DFT results

compound; system; functional; remark; result
complex of H with a Si dangling bond (three Si neighbors) in the vicinity of the Si(001)/HfSiO4 interface; interface 2 (lower Si(001) face in contact with HfSiO4), 0.6 Å into the Si; HISS; "one site in one model; a lower structure may be missing; the same calculation in HSE06 missed its lab check"; energy change on passivation, with atoms exchanged with H2 molecules and the Fermi level at the centre of the silicon band gap (negative if energy is released) -1.25 eV
O vacancy decorated with 2 H atoms near the amorphous HfO2/amorphous SiO2 interface; z = 1.2 Å into amorphous HfO2, with z = 0 at interface 1; HSE; "one site in one model; a nearby site is lower; a lower state of another sort isn't counted; a lower structure may be missing; the passivant doesn't stay bonded at the defect; not checked against measurements"; ΔE_pass relative to H2 molecules, E_F at mid-gap of a-HfO2 (negative = exothermic) -0.47 eV
P on Si's site with added H near the interface of nitrided SiO2 on the polar faces of 4H-SiC; interface 1, nitrided SiO2 against the Si face ((0001)) of 4H-SiC, 3.3 Å into the 4H-SiC; r²SCAN; "one site in one model; the passivant doesn't stay bonded at the defect; not checked against measurements"; defect passivation energy (products minus reactants) for a molecular H2 reservoir, with E_F midway between the VBM and CBM of 4H-SiC 1.30 eV